DFT results

SrTaNO2 (Pmc2_1, #26) (uniaxial strain ∥ [010]: +1%) was studied in DFT-PBEsol (remark: doubtful), where its hole effective mass (harmonic mean over directions) equals 0.675 mₑ.